| crystal | space group | system | functional | remark | result |
|---|---|---|---|---|---|
| Ti<sub>3</sub>InO | Cmcm | neutral point defect V<sub>Ti</sub> (14-fold site), 30-atom cell, from the pure elements | hybrid DFT (HSE06) | doubtful: it includes the strain energy of another functional's geometry | formation energy 1.86 eV |
| Sc<sub>2</sub>NiAl<sub>4</sub>Ge<sub>2</sub> | I4/mmm | (101)-oriented surface, 7.8 Å film | vdW-DF3-opt1 | - | work function 4.29 eV |
| MnPdTe<sub>2</sub> | R3m | nanosheet, 1 layer | r²SCAN+rVV10 | - | theoretical band gap 0.00 eV |
| Ga6P5As | P31m | Ge substituting for P (site 1 of 2), 1 in 15 | DFT (PBEsol) | - | theoretical widest gap near the Fermi level 0.975 eV; theoretical gap between filled and empty levels 0.000 eV |
| Sc<sub>4</sub>CoCu<sub>3</sub> | P4/mmm | (110)-oriented surface, 4.5 Å film | DFT (PBEsol) | - | magnetic moment 0.00 μB/atom |
| Cd<sub>5</sub>STe<sub>4</sub> | I-4m2 | - | DD-r²SCANH | - | theoretical widest gap near the Fermi level 1.742 eV; theoretical gap between filled and empty levels 1.742 eV |
| Sr<sub>2</sub>HfS<sub>4</sub> | Pbam | (100)-oriented surface, 18.2 Å film | optPBE-vdW | - | ionization potential 5.36 eV |
| MnRhTe | F-43m | (110)-oriented surface, 4.3 Å film | PBEsol+DMFT | - | largest lasting moment of a d shell in the paramagnet 3.990 μB; largest instantaneous moment of a d shell 4.079 μB |
| W<sub>4</sub>Mn | I4/m | (100)-oriented surface, 3.4 Å film | PBEsol+DMFT | - | largest lasting moment of a d shell in the paramagnet 3.296 μB; largest instantaneous moment of a d shell 3.480 μB |
| SrCd<sub>2</sub> | Imma | - | SOGGA | - | density of states within about 0.2 eV of the Fermi level 0.660 states/eV per atom |
| Y<sub>2</sub>Pt<sub>3</sub>NiGe<sub>4</sub> | C222 | - | WC | doubtful: the cells may differ in a second way, such as a distortion that only some of them made, so their differences needn't come from the stated change | density of states within about 0.4 eV of the Fermi level 0.552 states/eV per atom |
| HfPd<sub>4</sub>In<sub>3</sub> | I4/mmm | (100)-oriented surface, 6.9 Å film | DFT (r2SCAN) | - | work function 4.41 eV |